DFT results

Within RPBE on r2SCAN+rVV10 geometries, a zero-bias MIM junction of FE Hf₀.₅Zr₀.₅O₂(111) (Pca2_1) with Ru(0001) on both sides (6 cation planes thick, ordered alloy, hcp Ru strained to fit the film, abrupt single-domain model, polarization counted from cubic fluorite, with 1/2 H added for each outermost cation at its top interface) (remark: not checked against measurements; such voltages were far off in lab checks, mostly with the wrong sign) is found to have a top-minus-bottom electron barrier asymmetry at D = 0, expressed as a voltage of -0.02 V.
a shorted capacitor of polar (Pca21) Hf0.5Zr0.5O2 (001) between Mo(110) electrodes (8 cation planes thick, ordered alloy, bcc Mo strained to fit the film, single domain, polarization counted from cubic fluorite, with Si in place of all the outermost cations at its top interface) was studied in r2SCAN+rVV10 (remark: not checked against measurements; an interface reacted; such voltages were far off in lab checks, mostly with the wrong sign), where its top-minus-bottom electron barrier asymmetry at D = 0, expressed as a voltage equals -0.34 V.
a short-circuited Pt(001)/PbTiO₃(001)/Pt(001) capacitor with a tetragonal P4mm film (17 cation planes thick, ending in TiO2, fcc Pt strained to fit the film, abrupt single-domain model, with Hf in place of all the outermost cations at its top interface) was studied in PBEsol on r2SCAN+rVV10 geometries (remark: not checked against measurements; a band edge may be pinned at the Fermi level; such voltages were far off in lab checks, mostly with the wrong sign), where its top-minus-bottom electron barrier asymmetry at D = 0, expressed as a voltage equals 0.31 V.
Within TASK on r2SCAN+rVV10 geometries, a zero-bias MIM junction of FE Hf₀.₅Zr₀.₅O₂(001) (Pca2_1) with W(110) on both sides (8 cation planes thick, ordered alloy, bcc W strained to fit the film, abrupt single-domain model, polarization counted from cubic fluorite, with W in place of all the outermost cations and 1 O added for each outermost cation at its top interface) (remark: not checked against measurements; such voltages were far off in lab checks, mostly with the wrong sign) is found to have a top-minus-bottom electron barrier asymmetry at D = 0, expressed as a voltage of 0.15 V.